DFT results

Li2CoGaF7 (Imma) by r2SCAN -> total magnetic moment per atom 0.27 μ_B/atom
MoVTe4 (P-6m2) by rev-vdW-DF2 -> total magnetic moment per atom 0.15 μ_B/atom
O8Ti3V (No. 8), -1% biaxial strain parallel to (001) by LDA -> total magnetic moment per atom 0.08 μ_B/atom
GdN2Y (No. 187), at p = 5 GPa by r2SCAN -> total magnetic moment per atom 1.75 μ_B/atom